crystal	space group	system	theory	remark	result
hexagonal SnYb<sub>2</sub>	P6<sub>3</sub>/mmc	-	DFT-r2SCAN	-	highest phonon frequency 144 cm-1; mean phonon frequency 83 cm-1; Debye temperature of the mean phonon frequency 160 K; widest phonon gap 7 cm-1; zero point energy 15.5 meV/atom; isochoric specific heat at 298 K 0.159 J/(g K)
orthorhombic AlNaP<sub>2</sub>S<sub>6</sub>	Fdd2	valence-band holes	HSE06 + SOC	-	highest power factor over relaxation time (300 K) 17 ×10¹⁰ W/(m K² s); highest power factor over relaxation time (600 K) 19 ×10¹⁰ W/(m K² s); highest power factor over relaxation time (900 K) 18 ×10¹⁰ W/(m K² s)
orthorhombic potassium pentasulfide (K<sub>2</sub>S<sub>5</sub>)	P2<sub>1</sub>2<sub>1</sub>2<sub>1</sub>	-	r2SCAN+rVV10 and r2SCAN	-	elastic constant (C44) 8.7 GPa; elastic constant (C55) 8.7 GPa; elastic constant (C66) 9.1 GPa
Ca2Ti7O16	R-3	-	DFT-r2SCAN	-	calculated least direct gap 3.06 eV
tetragonal Ca<sub>3</sub>O<sub>4</sub>Zn	P4/mmm	conduction-band electrons	r2SCAN + SOC	-	Seebeck coefficient at 900 K (doping 1e+18 per cm³) -526 μV/K; Seebeck coefficient at 900 K (doping 1e+19 per cm³) -330 μV/K; Seebeck coefficient at 900 K (doping 1e+20 per cm³) -150 μV/K
hexagonal Bi<sub>2</sub>Ge<sub>3</sub>O<sub>9</sub>	P6<sub>3</sub>/m	valence-band holes	r2SCAN + SOC	-	Seebeck coefficient at 300 K (doping 1e+18 per cm³) 558 μV/K; Seebeck coefficient at 300 K (doping 1e+19 per cm³) 361 μV/K; Seebeck coefficient at 300 K (doping 1e+20 per cm³) 177 μV/K; Seebeck coefficient at 300 K (doping 1e+21 per cm³) 50 μV/K
tetragonal NbSi<sub>2</sub>Ti<sub>2</sub>	P4/mbm	-	DFT-r2SCAN	-	plasma energy (a) 3.3 eV; plasma energy (c) 3.9 eV
cubic CdSe<sub>8</sub>Zn<sub>7</sub>	F-43m	-	DFT-r2SCAN	signs depend on the cell's orientation	Pockels coefficient (r41) 2.66 pm/V
Y(CO3)F	P-62m	-	DFT-r2SCAN	signs depend on the cell's orientation	second-harmonic coefficient (d11) 0.58 pm/V
SrCaGe	Pnma	-	DFT-r2SCAN	-	mean phonon frequency (Sr) 93 cm-1; mean phonon frequency (Ca) 167 cm-1; mean phonon frequency (Ge) 118 cm-1
skutterudite Ge<sub>12</sub>Pt<sub>4</sub>Sr	-	-	PBEsol + SOC	-	phonon energy below which half of the resistivity at 77 K lies 9.1 meV
orthorhombic silicon diselenide	-	at a temperature of 300 K	r2SCAN+rVV10	-	lattice thermal conductivity 5.5 W/(m K); isotopically pure lattice thermal conductivity 5.8 W/(m K); lattice thermal conductivity in 100 nm grains 4.3 W/(m K); lattice thermal diffusivity 4.2 mm²/s; isochoric heat capacity 1.31 MJ/(m³ K); heat capacity weighted anharmonic linewidth percent of frequency 1.7